Task: estimate the MACE-MPA-0 (machine-learned potential) result for tetragonal AsGaIn4Sb4 (I-4m2, No. 119).
Answer: K_0 45 GPa

Task: estimate the HSE06+D3(BJ) result for rhombohedral SSc2Se2 (R3m, No. 160).
Answer: calculated band gap 2.15 eV

Task: estimate the DFT (r2SCAN) result for trigonal Bi2Cd (P-3m1, No. 164).
Answer: K_0 37 GPa

Task: estimate the DFT (LDA) result for trigonal B3In3N4P2 (P3m1, No. 156) (lattice fixed to that of Ga3B3N4P2).
Answer: electronic density of states near the Fermi level (within about 0.4 eV) 0.144 states/eV per atom

Q: What does DFT-PBEsol give for orthorhombic MoNiPt3Si7 (Pmm2, No. 25)?
A: The electronic density of states near the Fermi level (within about 0.4 eV) is 0.498 states/eV per atom.

Task: estimate the DFT (r2SCAN) result for Pd4Cu3Ge (I4/mmm).
Answer: formation enthalpy -0.28 eV per atom

Q: What does DFT (LDA) give for monoclinic Mo4SSnTe9 (Cm, No. 8) (remark: doubtful: it includes the strain energy of another functional's geometry)?
A: The formation enthalpy is -0.19 eV per atom.

Task: estimate the hybrid DFT (HSE06) result for tetragonal SrHfO3 (I4/mcm) (+1.5% uniaxial strain along [110]).
Answer: average volume per atom 13.7 Å3/atom

Q: What does GW (G₀W₀@HSE06) give for tetragonal CdGeIn2P4 (I-42m, No. 121)?
A: The calculated direct band gap is 1.708 eV.

Q: What does hybrid DFT (HSE06) give for rhombohedral HfO3Zn (R-3, No. 148)?
A: The electron effective mass is 0.40 m_0.

Task: estimate the Stillinger-Weber (force field) result for CdHgZn2S4 (I-42m) (+2% uniaxial strain along [001]).
Answer: strain energy per atom 1.756 meV/atom and longitudinal stress in uniaxial tension (+) or compression (−) 1.270 GPa

Task: estimate the DFT-PBEsol result for Cs2ScI5 (P4/mmm) (+0.75% uniaxial strain along [001]).
Answer: calculated direct band gap 1.868 eV

Task: estimate the M06-2X result for cubic BaGe2O6Pb (Fm-3m, No. 225).
Answer: calculated band gap 4.88 eV

Task: estimate the DFT (r2SCAN) result for orthorhombic Pd3Rh (Pmmn, No. 59) (remark: doubtful: the run may have ended in a false, metastable or unconverged electronic or spin state).
Answer: electronic density of states near the Fermi level (within about 0.2 eV) 2.176 states/eV per atom and maximum atom-resolved spin moment 0.000 μB

Task: estimate the DFT (r2SCAN) result for CdP2 (Pna21).
Answer: electron effective mass 0.51 m_0

Q: What does PET-OMAD-S (machine-learned potential) give for orthorhombic B2Ga2Ru3 (Cmmm, No. 65) (+1.2% axial strain in the [001] direction)?
A: The strain energy per atom is 1.023 meV/atom and the longitudinal stress in uniaxial tension (+) or compression (−) is 2.885 GPa.

Task: estimate the DFT-PBEsol result for monoclinic AlGa3InSb5 (Cm, No. 8) (+1.5% axial strain in the [1-100] direction).
Answer: average volume per atom 30.1 Å3/atom

Q: What does vdW-DF3-opt1 give for TiMnIrGe (F-43m)?
A: The polycrystalline P-wave velocity is 5.687 km/s, the polycrystalline transverse sound velocity is 2.971 km/s and the Debye characteristic temperature from elastic data is 418.8 K.

Q: What does hybrid DFT (HSE06) give for trigonal ordered ZrSe0.5S0.5 (P-3m1, No. 164) (remark: doubtful: it includes the strain energy of another functional's geometry)?
A: The formation enthalpy is -1.60 eV per atom.

Q: What does DD-RSH-CAM give for monoclinic Cd4GeO8Si (P2/m, No. 10)?
A: The calculated band gap is 3.25 eV.

Q: What does PET-OMat-S (machine-learned potential) give for an ultrathin sheet of tungsten disulfide (WS2) (biaxial strain ε_∥ = +0.5%)?
A: The strain energy per atom is 0.750 meV/atom and the mean in-plane stress (σ_xx + σ_yy)/2 (negative in compression) is 0.815 N/m.

Q: What does DFT (r2SCAN) give for monoclinic N2Ra (C2/c, No. 15) (+1.5% (010) biaxial strain, out-of-plane dimension fixed)?
A: The calculated band gap is 0.00 eV.

Task: estimate the r2SCAN+D3(BJ) result for monoclinic C18H8N4O2 (C2/m, No. 12) (under 0.5 GPa pressure) (remark: doubtful).
Answer: electron effective mass 1.40 m_0

Task: estimate the SevenNet-0 (machine-learned potential) result for Ba2Ag2ZrSe4S (Cm).
Answer: formation enthalpy -1.30 eV per atom

Task: estimate the DFT-PBEsol result for AlAu5P (P4/mmm).
Answer: average volume per atom 17.1 Å3/atom

Q: What does v2-sregTM give for K2N2Cl (C2/m) (+2.25% uniaxial strain along [100], other dimensions held)?
A: The electronic density of states near the Fermi level (within about 0.2 eV) is 0.544 states/eV per atom.

Task: estimate the hybrid DFT (HSE06) result for tetragonal ordered Hf0.5Ti0.5Ag5 (I4/mmm, No. 139).
Answer: electronic density of states near the Fermi level (within about 0.4 eV) 0.470 states/eV per atom

Task: estimate the r2SCAN+D4 result for Ag2Zn2AlGaTe6 (P1).
Answer: formation enthalpy -0.41 eV per atom

Q: What does rev-vdW-DF2 give for Sr3C (Cmme)?
A: The average volume per atom is 36.9 Å3/atom.

Task: estimate the hybrid DFT (HSE06) result for tetragonal CrNi2O8Zn5 (P4/mmm, No. 123).
Answer: electronic density of states near the Fermi level (within about 0.4 eV) 0.068 states/eV per atom, degree of spin polarisation around E_F -34.92 % and maximum atom-resolved spin moment 3.199 μB

Q: What does r2SCAN+rVV10 give for CdPb2ZnO4 (Imm2)?
A: The average volume per atom is 17.8 Å3/atom.

Q: What does mBEEF give for orthorhombic Pd3Si5Ti (Imm2, No. 44)?
A: The electronic density of states near the Fermi level (within about 0.2 eV) is 0.341 states/eV per atom.